Computed values

Compound  Space group  System  Theory  Frequency below which heat is carried in 100 nm grains (50%) [cm-1]  Frequency below which heat is carried in 100 nm grains (90%) [cm-1]
FeAlF6  R-3  for T = 300 K  r²SCAN+U  106  303
Cs2Sn3Sb2S10  P21/c  for T = 300 K  r²SCAN+rVV10  24  92
Li4As2O7  P-1  for T = 300 K  r²SCAN  69  251
Al2SbP  I-42d  for T = 300 K  r²SCAN+rVV10  74  186